Calculated properties

Ta3C2Si [P6_3/mmc, no. 194] by rSCAN -> D(E) averaged from about 0.4 eV below to about 0.4 eV above EF 0.437 states/eV per atom
(110)-oriented full-Heusler TaRu2Al surface, 4.3 Å film by PBEsol -> E_surf 2.79 J/m^2